## a bilayer of WSiGeN4 (N-Si-N-W-N-Ge-N from the bottom) sliding from AbBcBbA BaAcAaB to AbBcBbA CbBaBbC stacking, sites lettered from the bottom, anions in capitals
LDA results
remark: not checked against measurements; the LDA lacks long-range dispersion
interlayer binding energy (in AbBcBbA BaAcAaB stacking): 13.38 meV/Å²